DFT results

Calculations on Zr-substituted perovskite SrTiO3 (4 Zr on Ti sites per 8 formula units) (one quasi-random structure, cell and atomic positions fully optimized) with DFT (LDA) (remark: not checked against measurements) yield an energy relative to 0.5 perovskite SrTiO3 + 0.5 perovskite SrZrO3 of 99.7 meV per formula unit.
With DFT (LDA), we obtain for a (111) superlattice of perovskite SrTiO3 and SrZrO3 (2 and 2 cation planes in turn, stress-free) (remark: not checked against measurements) an energy relative to 0.5 perovskite SrTiO3 + 0.5 perovskite SrZrO3 of 92.6 meV per formula unit.